Simulation summary

Formula & Space group & Theory & Result \\
\hline
ScCaB4 & No. 191 & r²SCAN & a-axis lattice constant 3.189 Å; c-axis length 7.549 Å; density 3.204 g cm⁻³; mean NN distance 2.107 Å; shortest interatomic distance 1.841 Å \\
MoIrCo3Ni3 & P-4m2 & r²SCAN & a-axis lattice constant 3.634 Å; c-axis length 7.110 Å \\